First-principles data

r2SCAN gives As1 Ni2 [Fm-3m] a lattice constant a of 5.421 Å, a density of 8.019 g/cm³, a mean distance to the nearest neighbour of 2.347 Å and a shortest distance between two atoms of 2.347 Å.
PBEsol predicts that Fe1 S4 Yb2 [I41/amd] has a lattice constant a of 7.548 Å and a lattice constant c of 10.67 Å.
r2SCAN gives Ru1 Ta2 [P-3m1] a lattice constant a of 4.525 Å and a lattice constant c of 5.518 Å.
r2SCAN predicts that N4 Ta2 Y1 [Cmcm] has a lattice constant a of 3.115 Å, a lattice constant b of 10.16 Å and a lattice constant c of 10.33 Å.
r2SCAN predicts that Ti substituting for Ni in LaNiO3 [R-3c] (1 in 8) has a lattice constant a of 5.491 Å, a lattice constant c of 13.16 Å, a mean distance from the doped site to its 6 nearest neighbours of 1.940 Å and a change in volume per atom of 1.684 %.
r2SCAN predicts that La1 N1 Rh1 Si1 [P4/nmm] has a lattice constant a of 3.993 Å and a lattice constant c of 8.248 Å.
r2SCAN predicts that an In dopant on a Zn site (8-fold site) in Ba1 Mg6 Zn4 [P-6m2] (1 in 12) has a lattice constant a of 7.845 Å, a lattice constant c of 4.565 Å, a mean distance from the doped site to its 8 nearest neighbours of 2.941 Å and a change in volume per atom of 1.444 %.
r2SCAN gives ordered CdS0.25Se0.75 [Pmn21] a lattice constant a of 8.590 Å, a lattice constant b of 7.439 Å and a lattice constant c of 6.999 Å.